{"compound": "clean (100)-oriented TiN surface", "system": "reaction MoCl5 → MoCl4* + Cl* at a full inhibitor layer of p-toluidine (bound by toluidine → C7H8N* + ½ H2; 5.6 per nm²), surface cell area 1.78 nm², p = 10 Pa", "method": "transition-state theory on r2SCAN+rVV10", "remark": "not checked against measurements; from a constrained structure, not a true saddle; the adsorbed precursor is ionized, so this holds only at about one per cell; the final products' energy is unknown; the top may be a constrained point on the way into the layer; with estimated vibrations", "log10 of the net rate per site in s⁻¹, ignoring competing reactions (250 °C)": -58.7, "log10 of the net rate per site in s⁻¹, ignoring competing reactions (400 °C)": -46.1, "log10 of the net rate per site in s⁻¹, ignoring competing reactions (550 °C)": -38.1}
{"compound": "Ru(0001) (clean surface)", "system": "reaction MoO2Cl2 → MoOCl2* + O* at a full inhibitor layer of butylphosphonic acid (bound by BuPO3H2 → PC4H10O3* + ½ H2; 5.7 per nm²), surface cell area 1.57 nm², p = 10 Pa", "method": "transition-state theory on r2SCAN+rVV10", "remark": "not checked against measurements; a higher saddle may lie on the way; an inhibitor lifts off the surface, over an unknown barrier; from a constrained structure, not a true saddle; includes a rearrangement of the surface; other bonds change too; the adsorbed precursor is ionized, so this holds only at about one per cell; the inhibitors move aside, over an unknown barrier; the product can fall back, so it assumes a further step that takes 1 s; the reference layer relaxed to a lower form; the top may be a constrained point on the way into the layer; with estimated vibrations", "log10 of the net rate per site in s⁻¹, ignoring competing reactions (250 °C)": -16.7, "log10 of the net rate per site in s⁻¹, ignoring competing reactions (400 °C)": -13.1}
{"compound": "W(110) (clean surface)", "system": "reaction HfCp(NMe2)3 → Hf(C5H5)(NMe2)2* + NMe2* (HfCp(NMe2)3 = (cyclopentadienyl)tris(dimethylamido)hafnium) at a full inhibitor layer of aniline (bound by aniline → C6H6N* + ½ H2; 2.7 per nm²), surface cell area 1.48 nm², p = 10 Pa", "method": "transition-state theory on rev-vdW-DF2//r2SCAN+rVV10", "remark": "not checked against measurements; a structure isn't fully relaxed; from a constrained structure, not a true saddle; the final products' energy is unknown; with estimated vibrations", "log10 of the net rate per site in s⁻¹, ignoring competing reactions (150 °C)": -43.2, "log10 of the net rate per site in s⁻¹, ignoring competing reactions (250 °C)": -36.3, "log10 of the net rate per site in s⁻¹, ignoring competing reactions (350 °C)": -31.6}
{"compound": "Pt(111) (clean surface)", "system": "reaction Hf(MeCp)2Me(OMe) → Hf(MeCp)2(OMe)* + Me* (Hf(MeCp)2Me(OMe) = methoxo(methyl)bis(methylcyclopentadienyl)hafnium), surface cell area 1.07 nm², p = 10 Pa", "method": "transition-state theory on optB88-vdW//r2SCAN+rVV10", "remark": "r2SCAN+rVV10 missed its lab check on sticking probabilities; a higher saddle may lie on the way; an approximate top, which may be no true saddle; its electronic state is in doubt; the saddle may be that of another motion; with estimated vibrations", "log10 of the net rate per site in s⁻¹, ignoring competing reactions (150 °C)": 4.1, "log10 of the net rate per site in s⁻¹, ignoring competing reactions (250 °C)": 4.1, "log10 of the net rate per site in s⁻¹, ignoring competing reactions (350 °C)": 4.0, "log10 of the net rate per site in s⁻¹, ignoring competing reactions (450 °C)": 4.0}